Computed values

KTaSe2 (P63/mmc) by r2SCAN -> net magnetic moment 0.00 μB/atom
Co2PtS3 (P42/mmc) by r²SCAN+rVV10 -> net magnetic moment 0.00 μB/atom